compound; space group; functional; result
Ba4SI3; No. 166; r2SCAN; "current spin polarization P (majority minus minority) 0.00 %; smallest unscreened plasma frequency for any polarisation direction 2.47 eV; largest principal value of the plasma frequency tensor 3.32 eV; ρλ 29.6 10⁻¹⁶ Ω m²; ρλ along the best axis 26.1 10⁻¹⁶ Ω m²; ρ0λ along the worst transport axis 40.3 10⁻¹⁶ Ω m²"
B1 HfC; -; r2SCAN, intrinsic part, bands filled at 300 K; "r2SCAN spin Hall conductivity with spin polarization parallel to the spin current 0 ħ/e S/cm; spin Hall conductivity (r2SCAN) -450 ħ/e S/cm"
ScCoGe; No. 62; PBEsol; formation energy from the elements -0.8 eV/atom
La3Ga5GeO14; P321; r2SCAN; bulk elastic modulus 147 GPa
ordered In0.75Al0.25Sb; No. 215; r2SCAN+rVV10; "crystallographic density Dx 5.37 g/cc; E_compound − E_competing phases 6 meV per atom; crystal binding energy relative to isolated atoms 3.06 eV/atom"
MnIr2; No. 71; PBEsol; "phonon-limited resistivity along the most conductive direction at 300 K 13.22 micro-ohm cm; absolute value of the average spin polarisation of the phonon-limited current 0.00 %; maximum spin polarization of the phonon-limited current over all directions 0.00 %"
MnCo5Al4; No. 166; r2SCAN; bulk elastic modulus 188 GPa
Ca2AgGaTe4; No. 121; HSE06; calculated E_gap 2.1 eV